{"compound": "Ca3Al2Ge3O12", "space_group": "Ia-3d, #230", "method": "r²SCAN", "bulk modulus B0 [GPa]": 155}
{"compound": "GdCuO3", "space_group": "R-3c, #167", "method": "r2SCAN+U", "bulk modulus B0 [GPa]": 186}